Computed values

compound, symmetry, theory, remark, result, experimental value
PuCd3, Pm-3m, LDA, not the ground state, volume 22.9 Å3/atom, -
cristobalite-type germanium(IV) oxide, #92, GGA-PBEsol, -, formation enthalpy -1.70 eV per atom, GeO2 (phase not stated): formation enthalpy -538 kJ/mol (298 K)